HSE06 run on Bi₂GaIn (C2/m) (remark: doubtful: it includes the strain energy of another functional's geometry) finished: formation energy = 0.06 eV/atom
r2SCAN run on Zn₂Pb₃Te₅ (R3̄m) finished: formation energy = -0.36 eV/atom
WC run on CsLiZrF6 (P312) (remark: doubtful: it includes the strain energy of another functional's geometry) finished: formation energy = -3.46 eV/atom
MACE-MPA-0 (machine-learned potential) run on MgHgPbSnTe4 (P2/m) finished: formation energy = -0.38 eV/atom
MS0 run on RuFeBa₃O₈ (R3m) (remark: doubtful: it includes the strain energy of another functional's geometry) finished: formation energy = -2.10 eV/atom
r2SCAN run on TaCaO₂ (C2/m) finished: formation energy = -2.19 eV/atom
PET-OMAD-S (machine-learned potential) run on CuZnHgBSe4 (I-4) finished: formation energy = -0.28 eV/atom
r2SCAN run on CdLaPO (R3̄m) finished: formation energy = -2.02 eV/atom
PBEsol run on Cu2CaSiS3Se (Cm) finished: formation energy = -0.84 eV/atom
r2SCAN run on GaAl₇Ir₂Ba₂ (P2/m) finished: formation energy = -0.57 eV/atom
r2SCAN+D3(BJ) run on Bi₈Te₃ (R3̄m) finished: formation energy = -0.12 eV/atom
PBEsol run on Fe3Co4Si2 (P-3m1) finished: formation energy = -0.36 eV/atom